Simulation summary

With rSCAN, we obtain for RbNaMnH6 in F-43m (on the lattice of KNaMnH6) (remark: doubtful) a mh* (harmonic average over directions) of 2.749 m₀.
With r2SCAN+rVV10, we obtain for Lu2S3 in R-3m a mh* (harmonic average over directions) of 0.806 m₀.
Calculations on In2Ga3P5 in Cm with DFT-PBEsol yield a mh* (harmonic average over directions) of 0.183 m₀.
With DFT-r2SCAN, we obtain for Cd4PbSe2Te3 in I-4m2, no. 119 a mh* (harmonic average over directions) of 1.011 m₀.